Q: What does RPBE give for a regular Hf-O bond near the o-Hf0.5Zr0.5O2(100)/a-SiO2 interface (0.2 Å into the orthorhombic Hf0.5Zr0.5O2 from interface 1, total charge 0, reaction: among the atoms of Hf-O + HF, a step that breaks Zr-O, Hf-O, Hf-O, Hf-O, Si-O and F-H and forms Zr-O, Hf-O, Hf-O, Si-F and O-H) (remark: one path at one site in one model; an end point may not be fully relaxed; not checked against measurements)?
A: The energy of the initial state relative to the neutral site alone and HF in the gas is 0.01 eV.

Q: What does RPBE give for an intact Hf–O bond close to the HfO2/Si(001) interface (1.7 Å into the amorphous HfO2 from interface 1, the upper (001) face of Si against HfO2, total charge 0, reaction: among the atoms of Hf-O + HF, a step that breaks Si-O, O-Hf, O-H and Hf-F and forms Si-F, O-H and O-Hf) (remark: one path at one site in one model; an end point may not be fully relaxed; not checked against measurements)?
A: The energy of the initial state relative to the neutral site alone and HF in the gas is -0.09 eV and the energy of the final state relative to the neutral site alone and HF in the gas is 1.32 eV.